Computed values

Compound, Symmetry, Case, Method, Result, lab value
Cs3RbN6Br2, P4, on the lattice of Cs3RbN6I2, r²SCAN, calculated lowest direct band-gap energy E_dir 4.386 eV, -
Au₅Ti, P-62m, -, HISS, min. optical phonon freq. at Γ (imag. as negative) 53.01 cm⁻¹, -
LiBrF₄, I-4, -, RS-DDH, calculated band gap E_g 7.67 eV, -
ordered RhCd₀.₅Hg₁.₅, Cmmm, +1.5% uniaxial deformation along [010], PET-OMat-S (machine-learned potential), "strain-induced change in total energy 0.852 meV atom⁻¹; uniaxial stress (+ tensile, − compressive) 0.957 GPa", -
SrRhAl6, P4/mmm, -, MS-PBEl, formation enthalpy -0.43 eV atom⁻¹, -
Co₄LuYCa₂Ge₄, C2/m, -, HSE, calculated band gap E_g 0.00 eV, -
SbSeCl, C2/m, -, MACE-MPA-0+D3(BJ) (machine-learned potential), mean atomic volume 28.7 A^3/atom, -
K2ZnPbO4, P2/m, -, GGA-PBEsol, formation enthalpy -1.30 eV atom⁻¹, -
Ta3Pt, Pm-3n, -, SG4, formation enthalpy -0.42 eV atom⁻¹, -
MnPtCl6, R-3, -, HSE, highest Γ-point phonon frequency of the simulation cell 348.4 cm⁻¹, -
stannite-type ZnCu₂SiTe₄, -, "biaxial ε_∥ = +1.2%, (100) plane", HSE, calculated lowest direct band-gap energy E_dir 1.102 eV, "unstrained ZnCu2SiTe4 (tetragonal, I-42m): band gap 1.47 eV"
BiIn₂SbS₆, Pmn2₁, "biaxial ε_∥ = -0.75%, (100) plane", GGA-PBEsol, mean atomic volume 23.2 A^3/atom, -